Calculations on the etch step CH3Cl(g) → CH3 (on 1 As) + Cl (on 1 Ga) (CH3Cl breaking its C-Cl bond) on bare GaAs(110) (1.35 nm² cell) with r2SCAN+rVV10 (remark: charges from the smooth valence density) yield a Bader charge of the reacting Ga atom at the transition state of 0.81 e, a Bader charge of the reacting As atom at the transition state of -0.60 e, a Bader charge of the reacting C atom at the transition state of -0.10 e and a Bader charge of the reacting Cl atom at the transition state of -0.45 e.